Compound; Case; Functional; Remark; Result
a free-standing (101) film of 6 cation layers cut from polar orthorhombic (Pca21) HfO2; polar axis c, with 3 H2O taken up on each face and 1 × (H⁺ taken off on the positive face and H⁺ added on the negative face) per 36 Å² cell; HSE06 on r2SCAN+rVV10 geometries; "not checked against measurements; the bare film is only metastable"; total adsorption energy E_ads of H2O per cell, referenced to the clean film (negative = exothermic) -8.908 eV
substrate-free ZrO2 film with a thickness of 12 cation layers, cut parallel to the (101) plane of the polar Pca21 crystal; polar axis ∥ c, H2O adsorbed on both sides (3 per side per 37 Å² cell), the positive side losing 1 H⁺ per cell to the negative side; PBEsol on r2SCAN+rVV10 geometries; "not checked against measurements; rough, as the bare film leaves this phase"; total adsorption energy E_ads of H2O per cell, referenced to the clean film (negative = exothermic) -8.057 eV
substrate-free Hf0.5Zr0.5O2 film with a thickness of 4 cation layers, cut parallel to the (100) plane of the polar Pca21 crystal; spontaneous polarization along c, Hf and Zr on alternating atomic planes, 2:1 F-for-O exchange, 2 O replaced per 26 Å² of each surface; PBEsol on r2SCAN+rVV10 geometries; "not checked against measurements; the bare film is only metastable"; E(products) − E(reactants) per O replaced by 2 F when the clean slab reacts with HF and liberates H2O -2.015 eV